Simulation summary

1. Ca4PBiCl2 in #10: DFT (LDA) energy of formation -1.70 eV/atom
2. Ni3Fe6SiGe2 in #44: MS1 (remark: doubtful: it includes the strain energy of another functional's geometry) energy of formation -0.29 eV/atom
3. Pd2RhSc in #123: MS-B86bl energy of formation -0.72 eV/atom
4. Nb2B in R-3m: PET-OMAD-S (machine-learned potential) energy of formation -0.30 eV/atom
5. CaIrAl4Si2 in P4/mmm: DFT (LDA) energy of formation -0.56 eV/atom
6. Ni3CoLa4Ca2 in #8: vdW-DF-cx (remark: doubtful: it includes the strain energy of another functional's geometry) energy of formation -0.09 eV/atom
7. ordered In0.375Al0.625P0.75Sb0.25 in #160: DFT-r2SCAN energy of formation -0.43 eV/atom
8. Ca2O2Cl3 in C2/m: DFT-HSE06 energy of formation -1.88 eV/atom
9. BiAl2Sc2Sb in #107: PET-OMat-S (machine-learned potential) energy of formation -0.42 eV/atom
10. NiPrB2 in #38: DFT-PBEsol energy of formation -0.26 eV/atom
11. TaHfMoC3 in #44: PET-OMAD-S (machine-learned potential) energy of formation -0.56 eV/atom
12. ordered BeSe0.5Te0.5 in #122: OFR2 energy of formation -0.63 eV/atom